Simulation summary

We ran DFT-LDA on WSe₂ (P6₃/mmc) (cell parameters taken from WS₂) and found that its conduction-band effective mass is 0.36 m_0.

We ran GGA-PBE on LiAgCuTe₂ (C2/m) and found that its E_f is -0.05 eV per atom.

When ZrSi₄C₅ (I-4) is calculated with AM05 (remark: doubtful: it includes the strain energy of another functional's geometry), the E_f is -0.10 eV per atom.

We ran r2SCAN meta-GGA on chalcopyrite CuGaS2 (I-42d) (started as I-42d) and found that its E_f is -0.73 eV per atom.